Calculated properties

According to r²SCAN on r²SCAN+rVV10 geometries, a freestanding 6-cation-layer (100) slab cleaved from bulk C2/m β-Ga2O3 (indexed on a 12.2 × 3.0 × 5.8 Å cell, 2×1 cell, bare, doped with 1 In for Ga per 35 Å² cell, dopants in the second cation layer) (remark: not checked against measurements) has a solution energy (taking up bixbyite In2O3 and giving off β-Ga2O3) of 0.284 eV per In and a change in E_vac(dopant side) − E_vac(far side) due to doping of -0.17 eV.
At the one-shot HSE06 on r²SCAN+rVV10 orbitals and geometries level, an unsupported 6-cation-layer Hf0.5Zr0.5O2 (101) slab cleaved from the tetragonal P42/nmc phase (indexed on a 3.6 × 3.6 × 5.2 Å cell, Hf and Zr in alternate planes, bare, doped with 2 In for Hf and 1 O vacancy per 45 Å² cell, dopants in the second cation layer) (remark: not checked against measurements; the doped film is only metastable) shows an E_sol per In (bixbyite In2O3 → monoclinic HfO2) of 0.075 eV per In.